Crystal  Symmetry  Functional  Mass per unit volume [g/cc]  Decomposition energy (negative if stable) [meV per atom]  Cohesion energy [eV per atom]  Total DOS at the Fermi energy [per eV per atom]
B4TaTi  Cmcm  r2SCAN meta-GGA  8.54  3  7.17  0.23